Calculated properties

crystal & space group & system & functional & result \\
\hline
YPdAl₅ & P4/mmm, no. 123 & +1% uniaxial strain along [100] & r²SCAN+D3(BJ)-ATM & volume 18.1 Å3/atom \\
AgTaF6 & P42/mcm & - & SG4 & theoretical energy gap 3.49 eV \\
Ag₃ClI₂ & Imm2, no. 44 & - & r2SCAN & volume 32.3 Å3/atom \\
GaBiTe₂ & R3̄m, no. 166 & - & LDA & ΔEf -0.21 eV per atom \\